Computed values

Within vdW-DF3-opt1, Nb2Pt5Ta2 in Immm is found to have a N(E) within ~0.4 eV of E_F of 0.915 states/eV per atom.

A neutral Mn vacancy defect (VMn) (next to 2 Ga, 5 Ge and 6 Mn) in GaGe3Mn4 in R3 (32-atom cell, from the pure elements) was studied in GGA-PBEsol, where its defect formation enthalpy ΔH_f equals 1.05 eV.